Calculated properties

| Compound | Functional | Remark | Result |
|---|---|---|---|
| one NO molecule on free-standing monolayer h-BN with a triangular nine-atom hole (six B and three N) whose 9 rim atoms each carry one H | HSE06-D3(BJ) on r²SCAN+rVV10 geometries | r2SCAN+rVV10 missed its lab check on the few such cases measured; partly strain, at r2SCAN+rVV10's lattice constant | transition-state energy E_TS for crossing the membrane, relative to the free gas 0.006 eV; barrier to pass through the sheet from its deepest physisorption well 0.181 eV |
| single N2 molecule on a pristine freestanding hexagonal SiO2 bilayer | HSE06-D3(BJ) on r²SCAN+rVV10 geometries | r2SCAN+rVV10 missed its lab check on the few such cases measured; partly strain, at r2SCAN+rVV10's lattice constant | transition-state energy E_TS for crossing the membrane, relative to the free gas 0.83 eV; energy difference between the permeation transition state and the physisorbed state 0.95 eV; overall translocation barrier relative to the in-pore binding site 0.67 eV |